Calculated properties

Task: estimate the DFT-r2SCAN result for BaGeO2 (Pbcm).
Answer: volume 18.8 Å³ per atom

Task: estimate the DFT-r2SCAN result for La2PdIrO6 (C2/c).
Answer: largest atomic moment 0.43 μB, magnetisation 0.00 T and lead of parallel spins over the best other order -14 meV per magnetic atom

Q: What does DFT-PBEsol give for Sc5Pd2Sb (I4/mcm)?
A: The bulk modulus is 88 GPa.

Task: estimate the r2SCAN+rVV10 result for PtCd (P2_13) (remark: the crystal is unstable).
Answer: energy to give off solid Cd 0.27 eV per Cd atom

Q: What does r2SCAN+U give for NiAlO2 (P21/m)?
A: The formation energy is -2.21 eV per atom.

Task: estimate the r2SCAN+rVV10 result for SrSnSb2 (P2_12_12_1).
Answer: computed band gap 0.71 eV

Q: What does r2SCAN+rVV10 give for Hf6AlP2 (P4/ncc)?
A: The formation energy is -0.90 eV per atom.

Q: What does DFT-HSE06 give for In12P10S3 (R3)?
A: The computed band gap is 1.55 eV.

Task: estimate the DFT-r2SCAN result for TaCo4Ge4 (P63mc).
Answer: computed band gap 0.00 eV

Q: What does r2SCAN+rVV10 give for YScTe3 (R-3)?
A: The magnetic moment is 0.00 μB per atom.

Task: estimate the DFT-r2SCAN result for AgZn3O4 (P42/mmc).
Answer: volume 12.5 Å³ per atom

Q: What does r2SCAN+U give for Ge3MoO6 (P-31c)?
A: The computed least direct gap is 2.82 eV.